Computed values

With r2SCAN+rVV10, we obtain for Eu2(C4O4)2(C2O4)·4H2O in P21/c a magnetic moment of 0.17 μB per atom.